First-principles data

α-quartz silicon dioxide in P3_221, #154, substitutional scandium impurity at the silicon site, charge +1, spin 1, about C1 symmetry, nucleus: O with 1 Si at 1.66 Å, with the most spin / PBEsol on HSE06 geometries (remark: a lower, rearranged state exists) / isotropic hyperfine interaction with the oxygen-17 nucleus -14.6 MHz / b(¹⁷O) in A∥ = a + 2b -51.3 MHz / ¹⁷O quadrupolar coupling constant CQ -11.2 MHz / Voronoi atomic spin population ρ 0.953 electrons
baddeleyite-type hafnia, substitutional aluminum impurity at the hafnium site, charge 0, spin 1/2, about C1 symmetry, nucleus: O with 3 Hf at 2.04 to 2.17 Å, 2.74 Å from the atom with the most spin / DD-PBE0 on HSE06 geometries (remark: a lower, rearranged state exists) / isotropic hyperfine interaction with the oxygen-17 nucleus -8.72 MHz / b(¹⁷O) in A∥ = a + 2b -7.56 MHz / ¹⁷O quadrupolar coupling constant CQ 1.23 MHz / Voronoi atomic spin population ρ 0.042 electrons